Compound	Space group	System	Functional	Result
VRhSn	F-43m	-	DFT-r2SCAN	Poisson's ratio from the Hill-averaged bulk and shear moduli 0.358; polycrystalline longitudinal elastic wave velocity vl 5.270 km/s; aggregate shear-wave velocity VS 2.479 km/s; θD from elastic constants 315.9 K
In5P4Sb	I-4m2	biaxial ε∥ = -3%, (001) plane	GFN1-xTB (tight binding)	volume per atom 27.3 Å³/atom
SbSeI	P63mc	-	PBEsol+D3	average electron effective mass 1.86 m_0
wurtzite AlN	P63mc	+1.5% shear strain between [1-100] and [11-20]	DFT-PBEsol	strain energy 0.891 meV atom⁻¹; shear stress component 1.820 GPa